DFT results

When a neutral Pd vacancy (V(Pd)) (site 5 of 7) in Pd13Fe3 (Amm2) (32-atom cell) is calculated with GGA-PBEsol, the D(E) averaged from about 0.4 eV below to about 0.4 eV above E_F is 0.967 states/eV per atom, the spin polarization near E_F is -31.36 %, the total spin moment m_s of the cell is 27.86 Bohr magnetons and the maximum spin magnetic moment on a single atom is 3.333 Bohr magnetons.
When Zr3PdAu2Zn3 (P-62m) is calculated with BEEF-vdW, the D(E) averaged from about 0.4 eV below to about 0.4 eV above E_F is 0.718 states/eV per atom.
We ran GGA-PBEsol on a Sc dopant on a Hf site (Sc(Hf)) in HfAsP (P4/nmm) (1 in 8) and found that its D(E) averaged from about 0.4 eV below to about 0.4 eV above E_F is 0.333 states/eV per atom.
We ran r²SCAN+SOC on Au substituting for Ru in CsCl-type RuSi (Pm-3m) (1 in 16) and found that its D(E) averaged from about 0.4 eV below to about 0.4 eV above E_F is 0.307 states/eV per atom.
We ran HSE on SnCuAu2 (R3m) and found that its D(E) averaged from about 0.4 eV below to about 0.4 eV above E_F is 0.272 states/eV per atom, its isotropic shear modulus μ (Hill approximation) is 9.73 GPa, its modulus of elasticity (Hill average) is 28.17 GPa, its c11 is 120.5 GPa, its c12 is 86.35 GPa and its c13 is 67.50 GPa.
When SnAlCo4Mn2 (C2/m) is calculated with GGA-PBEsol, the D(E) averaged from about 0.4 eV below to about 0.4 eV above E_F is 0.550 states/eV per atom, the spin polarization near E_F is 58.30 % and the maximum spin magnetic moment on a single atom is 2.833 Bohr magnetons.
When a Na dopant on a Zr site (Na(Zr)) (next to 4 Nb, 4 Zn and 6 Zr) in Zn3NbZr4 (P4/mmm) (12.5% Na) is calculated with GGA-PBEsol, the D(E) averaged from about 0.4 eV below to about 0.4 eV above E_F is 0.870 states/eV per atom.
We ran MS1 on Ag6Pt5 (C2/m) and found that its D(E) averaged from about 0.4 eV below to about 0.4 eV above E_F is 0.530 states/eV per atom.